Computed values

- wurtzite ZnO with Cd on 8.33% of the cation sites, (0001) film at -2% biaxial strain, one quasi-random Zn44Cd4O48 cell, lowest unconstrained path found for polarization reversal in 48 formula units: HSE06 on r2SCAN+rVV10 geometries (remark: not checked against measurements) energy barrier for polarization reversal 59.3 meV per formula unit
- antipolar orthorhombic (Pbca) ZrO2 with Ba on 6.25% of the cation sites and compensating vacancies on 3.12% of the O sites, clamped to the polar phase's (001) plane at 0% biaxial strain, in its own lowest orientation, one quasi-random Zr30Ba2O62 cell: r2SCAN (remark: not checked against measurements) pseudocubic short-axis length 5.072 angstrom, second-longest pseudocubic lattice parameter 5.160 angstrom, max(apc, bpc, cpc) 5.331 angstrom
- amorphous In-Ga mixed oxide with a molar In-to-Ga ratio of 1:1, In atom (bonded to 5 O at 2.07 to 2.28 Å), quenched structure 8, no defects: r2SCAN with semicore states (remark: such values missed their lab check, which had only other elements; a learned potential made the glass) C_Q (e²qQ/h) of ¹¹⁵In 373 MHz
- diamond cubic Si, (Crᵢ + B_Si) complex, total spin moment of 4 μB in the +1 charge state and 5 μB in the 0 charge state: DD-r2SCAN (remark: such values missed their lab check) vertical emission energy for radiative electron capture at charge state +1 1.04 eV, vertical optical transition energy for electron ionization at q = 0 1.10 eV, vertical valence-band-to-defect transition energy, initial charge +1 0.11 eV